| compound | case | method | remark | result |
|---|---|---|---|---|
| V/N co-substituted polar orthorhombic ZrO$_{2}$, V at 3.12% of the cation sublattice and N at 1.56% of the anion sublattice | at zero stress, one Zr$_{31}$VO$_{63}$N SQS realization, spatially uniform switching, roles of polar and spacer layers exchanged | r2SCAN meta-GGA | not checked against measurements | barrier height for polarization switching 34.4 meV per formula unit; total energy change on polarization reversal with the dopant configuration frozen 8.3 meV per formula unit; spontaneous polarisation along c, taken as half the switched charge 47.6 μC/cm² |
| HfO$_{2}$:(Y,P) in the polar Pca2₁ phase, on 6.25% and 6.25% of cation sites respectively | stress-free, single Hf$_{28}$Y$_{2}$P$_{2}$O$_{64}$ special quasirandom structure, lowest-barrier path found without constraints for polarization reversal in 32 formula units | DFT (PBEsol) | not checked against measurements; the path passes a structure below both polar states | barrier height for polarization switching 13.3 meV per formula unit |
| wurtzite AlN:O with 6.25% anion-site substitution and 2.08% of cation sites vacant for charge compensation | (0001) film at -2% biaxial strain, Al47N45O3 cell, lowest unconstrained path found for polarization reversal in 48 formula units | DFT (PBEsol) | not checked against measurements | barrier height for polarization switching 89.7 meV per formula unit |
| Zn-Zr co-doped wurtzite GaN with 16.7% Zn and 16.7% Zr on the cation sites | (0001) film, +2% biaxial strain, one Ga$_{32}$Zn$_{8}$Zr$_{8}$N$_{48}$ SQS, lowest-barrier unconstrained switching path found, 48 f.u. | DFT (PBEsol) | not checked against measurements | barrier height for polarization switching 76.2 meV per formula unit |
| polar o-Hf$_{0.75}$Zr$_{0.25}$O$_{2}$ with 6.25% of the cations replaced by Al and 1.56% of the O sites left vacant as compensation | stress-free, single Hf$_{23}$Zr$_{7}$Al$_{2}$O$_{63}$ special quasirandom structure, lowest-barrier path found without constraints for polarization reversal in 32 formula units | r2SCAN+rVV10 | not checked against measurements | barrier height for polarization switching 31.0 meV per formula unit |
| wurtzite Zn$_{0.67}$Mg$_{0.33}$O with 4.17% Sr on the cation sublattice | stress-free, single Zn$_{30}$Mg$_{16}$Sr$_{2}$O$_{48}$ special quasirandom structure, lowest-barrier path found without constraints for polarization reversal in 48 formula units | DFT (PBEsol) | not checked against measurements | barrier height for polarization switching 49.3 meV per formula unit |
| Mg-Hf co-doped wurtzite AlN with 16.7% Mg and 16.7% Hf on the cation sites | (0001) film, +2% biaxial strain, one Al$_{32}$Mg$_{8}$Hf$_{8}$N$_{48}$ SQS, lowest-barrier unconstrained switching path found, 48 f.u. | DFT (PBEsol) | not checked against measurements | barrier height for polarization switching 50.4 meV per formula unit |
| Sc/H co-substituted polar orthorhombic Hf$_{0.5}$Zr$_{0.5}$O$_{2}$, Sc at 6.25% of the cation sublattice and H at 3.12% of the anion sublattice | stress-free, single Hf$_{15}$Zr$_{15}$Sc$_{2}$O$_{62}$H$_{2}$ special quasirandom structure, collective polarization reversal through the nonpolar tetragonal intermediate | r2SCAN meta-GGA | not checked against measurements | barrier height for polarization switching 60.9 meV per formula unit; total energy change on polarization reversal with the dopant configuration frozen 7.4 meV per formula unit; spontaneous polarisation along c, taken as half the switched charge 49.6 μC/cm² |
| Mg-Zr co-doped wurtzite AlN with 8.33% Mg and 8.33% Zr on the cation sites | (0001) film, +1% biaxial strain, one Al$_{40}$Mg$_{4}$Zr$_{4}$N$_{48}$ SQS, lowest-barrier unconstrained switching path found, 48 f.u. | DFT-LDA | not checked against measurements | barrier height for polarization switching 74.9 meV per formula unit |
| polar o-Hf$_{0.5}$Zr$_{0.5}$O$_{2}$ with 12.5% of the cations replaced by Y and 3.12% of the O sites left vacant as compensation | (111) layer under equibiaxial strain of 0%, one Hf$_{14}$Zr$_{14}$Y$_{4}$O$_{62}$ special quasi-random cell, domain-wall-free switching through Pbcm with oxygen displaced across the cation layers | HSE06 on r2SCAN+rVV10 geometries | not checked against measurements | barrier height for polarization switching 194.6 meV per formula unit |
| Mg-Hf co-doped wurtzite AlN with 8.33% Mg and 8.33% Hf on the cation sites | (0001) film, +3% biaxial strain, one Al$_{40}$Mg$_{4}$Hf$_{4}$N$_{48}$ SQS, lowest-barrier unconstrained switching path found, 48 f.u. | HSE06 on r2SCAN+rVV10 geometries | not checked against measurements | barrier height for polarization switching 64.0 meV per formula unit |
| ZrO$_{2}$ (orthorhombic, Pca21, polar) with 1.56% of the anions replaced by N and 1.56% by Cl | stress-free Zr$_{32}$O$_{62}$NCl supercell, uniform polarization switching through the Pbcm phase, oxygen passing through the cation planes | HSE06 on r2SCAN+rVV10 geometries | not checked against measurements | barrier height for polarization switching 147.9 meV per formula unit |
| polar o-Hf$_{0.5}$Zr$_{0.5}$O$_{2}$ with 3.12% of the cations replaced by Be and 1.56% of the O sites left vacant as compensation | -2% biaxially strained (111) film, disorder represented by a single Zr$_{16}$Hf$_{15}$BeO$_{63}$ SQS, concerted polarization flip, polar and spacer layers exchanging roles | DFT-LDA | not checked against measurements | barrier height for polarization switching 39.1 meV per formula unit; total energy change on polarization reversal with the dopant configuration frozen 19.0 meV per formula unit; spontaneous polarisation along c, taken as half the switched charge 54.4 μC/cm² |
| wurtzite AlN co-doped with Si on 2.08% of cation sites and C on 2.08% of anion sites | σ = 0, Al$_{47}$SiCN$_{47}$ SQS (one configuration), homogeneous P reversal, wurtzite → h-BN-like → inverted wurtzite | DFT (PBEsol) | not checked against measurements | barrier height for polarization switching 203.0 meV per formula unit; total energy change on polarization reversal with the dopant configuration frozen 0.0 meV per formula unit; spontaneous polarisation along c, taken as half the switched charge 134.7 μC/cm² |
| polar o-HfO$_{2}$ with 6.25% of the cations replaced by Gd and 1.56% of the O sites left vacant as compensation | (001) film, -3% biaxial strain, one Hf$_{30}$Gd$_{2}$O$_{63}$ SQS, lowest-barrier unconstrained switching path found, 32 f.u. | r2SCAN meta-GGA | not checked against measurements; the path passes a structure below both polar states | barrier height for polarization switching 25.0 meV per formula unit |
| Mg-Ti co-doped wurtzite AlN with 8.33% Mg and 8.33% Ti on the cation sites | (0001) film, -1% biaxial strain, one Al$_{40}$Mg$_{4}$Ti$_{4}$N$_{48}$ SQS, lowest-barrier unconstrained switching path found, 48 f.u. | DFT-LDA | not checked against measurements | barrier height for polarization switching 84.5 meV per formula unit |
| ZrO$_{2}$:(Mg,Mo) in the polar Pca2₁ phase, on 6.25% and 6.25% of cation sites respectively | no applied stress, one quasirandom Zr$_{28}$Mg$_{2}$Mo$_{2}$O$_{64}$ supercell, single-domain homogeneous reversal, Pbcm-mediated, O crossing from one side of the cation planes to the other | DFT (PBEsol) | not checked against measurements | barrier height for polarization switching 115.7 meV per formula unit; total energy change on polarization reversal with the dopant configuration frozen 3.4 meV per formula unit; spontaneous polarisation along c, taken as half the switched charge 68.3 μC/cm² |
| wurtzite ZnO with Be on 25% of the cation sites | (0001) film at -1% biaxial strain, one quasi-random Zn36Be12O48 cell, lowest unconstrained path found for polarization reversal in 48 formula units | r2SCAN meta-GGA | not checked against measurements | barrier height for polarization switching 46.4 meV per formula unit |
| ZrO$_{2}$ in the polar orthorhombic (Pca2₁) phase with anion-site N (3.12%) and compensating vacancies on 1.56% of the O sites | (111) orientation, +2% equibiaxial strain, Zr$_{32}$O$_{61}$N$_{2}$ simulation cell, homogeneous P reversal via Pbcm, O traversing the metal-ion planes | DFT-LDA | not checked against measurements | barrier height for polarization switching 161.9 meV per formula unit; total energy change on polarization reversal with the dopant configuration frozen 16.7 meV per formula unit; spontaneous polarisation along c, taken as half the switched charge 69.3 μC/cm² |
| wurtzite Al$_{0.67}$Sc$_{0.33}$N co-doped with Si on 8.33% of cation sites and C on 8.33% of anion sites | stress-free, single Al$_{28}$Sc$_{16}$Si$_{4}$C$_{4}$N$_{44}$ special quasirandom structure, lowest-barrier path found without constraints for polarization reversal in 48 formula units | r2SCAN+rVV10 | not checked against measurements | barrier height for polarization switching 63.9 meV per formula unit |
| polar o-HfO$_{2}$ with 6.25% of the cations replaced by Sc and 1.56% of the O sites left vacant as compensation | (001) layer under equibiaxial strain of -1%, one Hf$_{30}$Sc$_{2}$O$_{63}$ special quasi-random cell, domain-wall-free switching through Pbcm with oxygen displaced across the cation layers | HSE06 on r2SCAN+rVV10 geometries | not checked against measurements | barrier height for polarization switching 185.9 meV per formula unit |
| polar o-HfO$_{2}$ with 6.25% of the cations replaced by Lu and 1.56% of the O sites left vacant as compensation | (111) layer under equibiaxial strain of 0%, one Hf$_{30}$Lu$_{2}$O$_{63}$ special quasi-random cell, domain-wall-free switching through Pbcm with oxygen displaced across the cation layers | r2SCAN+rVV10 | not checked against measurements | barrier height for polarization switching 169.9 meV per formula unit; total energy change on polarization reversal with the dopant configuration frozen 2.5 meV per formula unit; spontaneous polarisation along c, taken as half the switched charge 67.2 μC/cm²; OOP spontaneous polarization 39.1 μC/cm² |
| Ca-doped polar orthorhombic (Pca2_1) HfO$_{2}$ with Ca on 3.12% of cation sites, compensating vacancies on 1.56% and uncompensated vacancies on 3.12% of the O sites | stress-free, single Hf$_{31}$CaO$_{61}$ special quasirandom structure, collective polarization reversal through the nonpolar tetragonal intermediate | HSE06 on r2SCAN+rVV10 geometries | not checked against measurements; probably an upper bound | barrier height for polarization switching 60.6 meV per formula unit |
| Hf$_{0.5}$Zr$_{0.5}$O$_{2}$:(Sc,Mo) in the polar Pca2₁ phase, on 12.5% and 6.25% of cation sites respectively | stress-free, single Hf$_{13}$Zr$_{13}$Sc$_{4}$Mo$_{2}$O$_{64}$ special quasirandom structure, collective polarization reversal through the nonpolar tetragonal intermediate | DFT-LDA | not checked against measurements | barrier height for polarization switching 37.7 meV per formula unit; total energy change on polarization reversal with the dopant configuration frozen 2.4 meV per formula unit; spontaneous polarisation along c, taken as half the switched charge 54.0 μC/cm² |
| Zn-Ti co-doped wurtzite Al$_{0.67}$Sc$_{0.33}$N with 8.33% Zn and 8.33% Ti on the cation sites | stress-free, single Al$_{24}$Sc$_{16}$Ti$_{4}$Zn$_{4}$N$_{48}$ special quasirandom structure, lowest-barrier path found without constraints for polarization reversal in 48 formula units | HSE06 on r2SCAN+rVV10 geometries | not checked against measurements | barrier height for polarization switching 39.6 meV per formula unit |
| polar o-HfO$_{2}$ with 12.5% of the cations replaced by Sc and 3.12% of the O sites left vacant as compensation | (001) film, 0% biaxial strain, one Hf$_{28}$Sc$_{4}$O$_{62}$ SQS, lowest-barrier unconstrained switching path found, 32 f.u. | DFT-LDA | not checked against measurements; the path passes a structure below both polar states | barrier height for polarization switching 25.5 meV per formula unit |
| HfO$_{2}$:(Y,Ta) in the polar Pca2₁ phase, on 6.25% and 6.25% of cation sites respectively | -2% biaxially strained (001) film, disorder represented by a single Hf$_{28}$Y$_{2}$Ta$_{2}$O$_{64}$ SQS, concerted polarization flip, polar and spacer layers exchanging roles | DFT-LDA | not checked against measurements | barrier height for polarization switching 66.9 meV per formula unit; total energy change on polarization reversal with the dopant configuration frozen -1.6 meV per formula unit; spontaneous polarisation along c, taken as half the switched charge 61.6 μC/cm² |
| ZrO$_{2}$:(Mg,Ta) in the polar Pca2₁ phase, on 3.12% and 6.25% of cation sites respectively | stress-free, single Zr$_{29}$Ta$_{2}$MgO$_{64}$ special quasirandom structure, collective polarization reversal through the nonpolar tetragonal intermediate | r2SCAN meta-GGA | not checked against measurements | barrier height for polarization switching 37.4 meV per formula unit; total energy change on polarization reversal with the dopant configuration frozen -0.9 meV per formula unit; spontaneous polarisation along c, taken as half the switched charge 51.2 μC/cm² |
| wurtzite AlN with Be on 25% of the cation sites and Ti on 25% of the cation sites | stress-free, one quasi-random Al24Be12Ti12N48 cell, lowest unconstrained path found for polarization reversal in 48 formula units | HSE06 on r2SCAN+rVV10 geometries | not checked against measurements | barrier height for polarization switching 48.8 meV per formula unit |
| Zn-Hf co-doped wurtzite GaN with 16.7% Zn and 16.7% Hf on the cation sites | (0001) film, +2% biaxial strain, Ga$_{32}$Zn$_{8}$Hf$_{8}$N$_{48}$ SQS cell, homogeneous polarization switching via the h-BN-like structure | HSE06 on r2SCAN+rVV10 geometries | not checked against measurements | barrier height for polarization switching 296.6 meV per formula unit |
| ZrO$_{2}$:(La,Nb) in the polar Pca2₁ phase, on 6.25% and 6.25% of cation sites respectively | (001) film, +2% biaxial strain, one Zr$_{28}$La$_{2}$Nb$_{2}$O$_{64}$ SQS, lowest-barrier unconstrained switching path found, 32 f.u. | DFT-LDA | not checked against measurements; the path passes a structure below both polar states | barrier height for polarization switching 16.1 meV per formula unit |
| ZrO$_{2}$:(Mg,Nb) in the polar Pca2₁ phase, on 6.25% and 12.5% of cation sites respectively | at zero stress, one Zr$_{26}$Nb$_{4}$Mg$_{2}$O$_{64}$ SQS realization, spatially uniform switching, roles of polar and spacer layers exchanged | r2SCAN meta-GGA | not checked against measurements; another path to the same state is lower | barrier height for polarization switching 43.5 meV per formula unit |